Simulation summary

DFT (r2SCAN) predicts that UCuO4 (P2_1/c) (temp. 300 K) has a frequency below which phonons contribute 50% of κ_L of 56 cm^-1 and a frequency below which phonons contribute 90% of κ_L of 157 cm^-1.
r2SCAN+U predicts that YCrTiO5 (Pbam) (at 600 K) has a frequency below which phonons contribute 50% of κ_L of 78 cm^-1 and a frequency below which phonons contribute 90% of κ_L of 338 cm^-1.